DFT results

H(ads) on Mo(321) predosed with H to 10.8 atoms per nm², supercell area of 1.11 nm² by rev-vdW-DF2 -> shortest H-Mo distance (adsorbate H, surface Mo) 1.95 angstrom